Computed values

| compound | system | functional | remark | result |
|---|---|---|---|---|
| AlP(111)A deposited on Ca₂AsI(0001) | - | r2SCAN+rVV10 | - | interfacial work of separation 0.70 J m⁻²; minimum interfacial distance 2.69 Å; interfacial dipole shift 0.31 eV |
| amorphous SiO2/largely crystalline HfO2 with an oxide layer of Po, at 3.6×10¹⁴ cations/cm² | - | r2SCAN with HSE06's opening | a learned potential made the glass; this method failed its lab check | theoretical slab bandgap 3.809 eV |
| CoSi(111) deposited on CoSn₂(100) | - | r2SCAN+rVV10 | - | interfacial work of separation 2.54 J m⁻²; minimum interfacial distance 2.20 Å; ΔΦ (CoSi relative to CoSn₂) 0.66 eV |
| junction between Si₀.₆₅₆₂₅Ge₀.₃₄₃₇₅ and Si, pseudomorphic on Si(001) | - | HSE06 with spin–orbit coupling | - | band offset CBM(Si) − CBM(Si₀.₆₅₆₂₅Ge₀.₃₄₃₇₅) -0.112 eV; band offset VBM(Si₀.₆₅₆₂₅Ge₀.₃₄₃₇₅) − VBM(Si) 0.359 eV; theoretical band gap of Si₀.₆₅₆₂₅Ge₀.₃₄₃₇₅ 0.875 eV; theoretical band gap of Si 1.123 eV |
| TaSi₂/6H-SiC(0001̄) Schottky contact | - | r2SCAN | - | γ_int 2.68 J m⁻² |
| hexagonal C(0001) deposited on RbDyS₂(101̄4) | - | r2SCAN+rVV10 | this method failed a lab check: work of separation | interfacial work of separation 0.30 J m⁻² |
| P63/mmc Ti3SiC2(0001) on Pnma Bi2S3(100) | - | r2SCAN+rVV10 | this method failed a lab check: work of separation | interfacial work of separation 3.06 J m⁻² |
| B₆As(101̄1) deposited on Zn₂V₂O₇(110) | - | r2SCAN+rVV10 | - | interfacial work of separation 2.46 J m⁻²; minimum interfacial distance 1.43 Å; interfacial dipole shift 0.55 eV |
| Y₃Si₅/Si(111) Schottky contact, with interfacial Ir | - | r2SCAN with HSE06 band edges | this method failed its lab check | n-type Schottky barrier height 0.25 eV; p-type Schottky barrier height 0.87 eV |
| junction between LaAl₀.₇₅Sc₀.₂₅O₃ and LaAl₀.₅Sc₀.₅O₃, pseudomorphic on LaAl₀.₅Sc₀.₅O₃(001) | - | a dielectric-dependent hybrid with spin–orbit coupling | this method failed a lab check: barrier for electrons | band offset CBM(LaAl₀.₅Sc₀.₅O₃) − CBM(LaAl₀.₇₅Sc₀.₂₅O₃) 0.258 eV |
| ScRh₃(100) deposited on MgO(100) | - | r2SCAN+rVV10 | this method failed a lab check: work of separation | interfacial work of separation 1.11 J m⁻² |
| Ca(110) on top of monoclinic Al₂O₃(100) | - | r2SCAN+rVV10 with HSE06 band edges | this method failed a lab check: a barrier's change between two metals on one substrate | n-type Schottky barrier height 1.04 eV; p-type Schottky barrier height 5.60 eV |
| MoTeS/SbI₃ van der Waals heterostructure | - | r2SCAN+rVV10 with HSE06 band edges | - | band offset CBM(MoTeS) − CBM(SbI₃) -0.689 eV |
| arsenic sitting on germanium or silicon sites where the SiO₂ layer meets the underlying Si₀.₅Ge₀.₅(001) | 1.62×10¹⁴ atoms/cm² | HSE06 | an idealized interface; this method failed its lab check | E(solute at interface) − E(solute in bulk Si₀.₅Ge₀.₅) -0.03 eV |
| largely disordered Ti₃Ni gate electrode on a-HfO₂, with 7 O/nm² at the interface | - | r2SCAN | a learned potential made the glass; this method failed its lab check | Φm,eff 3.521 eV |
| two-layer GaGeSe slab | - | r2SCAN+rVV10 | this method failed a lab check: work of separation | work of adhesion 0.252 J m⁻² |
| NiAl(110) on Ni2B(101) (CuAl2 structure) | - | r2SCAN+rVV10 | - | interfacial work of separation 4.09 J m⁻²; W_adh (upper limit 2 × metal surface energy) 4.00 J m⁻²; angle of contact 0 °; interlayer distance at the interface 1.72 Å |
| cubic HfO₂(110) on a KTaO₃(110) substrate | - | r2SCAN+rVV10 with HSE06 band edges | - | band offset VBM(HfO₂) − VBM(KTaO₃) 0.79 eV; band offset CBM(HfO₂) − CBM(KTaO₃) 2.79 eV |
| interface between Fe(110) and Ca-ended CaZrO₃(010) | - | r2SCAN+rVV10 | - | interlayer distance at the interface 2.40 Å |
| GaS/phosphorene van der Waals heterostructure | - | r2SCAN+rVV10 with HSE06 band edges | this method failed a lab check: barrier for holes | band offset VBM(phosphorene) − VBM(GaS) 1.424 eV |
| Au₂Pb/Si(111) Schottky contact | - | r2SCAN | - | γ_int 0.54 J m⁻² |
| Ge₂As₂Te₅(0001) on a Ga₂AsP(100) [zincblende (110)] substrate | - | r2SCAN+rVV10 with HSE06 band edges | - | band offset VBM(Ge₂As₂Te₅) − VBM(Ga₂AsP) 0.25 eV; band offset CBM(Ge₂As₂Te₅) − CBM(Ga₂AsP) -1.06 eV |
| ThRh₃(100) deposited on ScPtSb(100) | - | r2SCAN+rVV10 | this method failed a lab check: work of separation | interfacial work of separation 3.38 J m⁻² |
| Al/BeTe(001) Schottky contact | - | r2SCAN with HSE06 band edges | this method failed a lab check: a barrier's change between two contacts on one III–V crystal; this method failed a lab check: a barrier's change between two nitrides or other such compounds on Si or Ge | n-type Schottky barrier height 1.41 eV; p-type Schottky barrier height 1.00 eV |
| Hf₃Nb gate electrode on a-HfO₂ | - | r2SCAN with HSE06 band edges | a learned potential made the glass; doubtful | p-type Schottky barrier height 4.298 eV |
| PtTe(0001) deposited on TiRu(110) | - | r2SCAN+rVV10 | - | interfacial work of separation 2.15 J m⁻²; minimum interfacial distance 2.59 Å; ΔΦ (PtTe relative to TiRu) 0.14 eV |
| a-ZnZrO₃/4H-SiC gate stack | - | r2SCAN with hybrid band edges | a learned potential made the glass; this method failed a lab check: barrier for electrons | conduction band offset (ZnZrO₃ minus 4H-SiC) 0.123 eV |
| LiO(101̄2) on an AgLaOS(001) substrate | - | r2SCAN+rVV10 with HSE06 band edges | - | band offset VBM(LiO) − VBM(AgLaOS) -1.29 eV; band offset CBM(LiO) − CBM(AgLaOS) 0.68 eV |
| Zn(0001) on TaN-ended Ta2N(11−21) (ε-Fe2N structure) | - | r2SCAN+rVV10 | - | interfacial work of separation 2.58 J m⁻²; angle of contact 0 °; interlayer distance at the interface 2.18 Å |
| Ge(110) deposited on BAsO₄(100) | - | r2SCAN+rVV10 | - | interfacial work of separation 0.63 J m⁻²; minimum interfacial distance 1.90 Å; interfacial dipole shift -0.33 eV |
| TiPt8 on GaN(0001) | - | r2SCAN with HSE06 band edges | this method failed its lab check | n-type Schottky barrier height 1.91 eV; p-type Schottky barrier height 1.24 eV |
| Al substituting for Si at the TiN(001)/Si(001) interface | 1.35×10¹⁴ atoms/cm² | r2SCAN | an idealized interface; this method failed its lab check | dopant segregation energy (interface minus Si bulk) -1.72 eV; Schottky barrier height change for electrons relative to the clean interface 0.14 eV |